Simulation summary

At the DFT-PBEsol level, monoclinic Ge7 Pb5 (space group C2, monoclinic) shows a cell volume per atom of 25.1 Å^3/atom.